DFT results

| formula | space group | system | method | remark | substitutional energy [eV] |
|---|---|---|---|---|---|
| Fe6CoGe | R-3m | chromium substitutional on iron (Cr_{Fe}) (next to 3 Co, 10 Fe and 1 Ge), substitution level 1/24 | optB86b-vdW | doubtful: it includes the strain energy of another functional's geometry | 0.69 |